HSE06 on r2SCAN geometries gives an O atom (bonded to 1 In, 1 Ga and 1 Zn; 2.95 Å from the defect) at interstitial H (charge -1; as H on metal; nearest metals Zn at 1.5 Å, Ga at 2.5 Å, Ga at 2.7 Å, In at 2.9 Å and Ga at 3.0 Å) in a-InGaZnO4 cooled at a rate of 3 × 10¹² K/s (remark: such values missed their lab check; a learned potential made the glass; usually not the lowest form at this charge; includes a lasting rearrangement of the glass) a ¹⁷O quadrupole coupling C_Q (eQV_zz/h) of 5.51 MHz.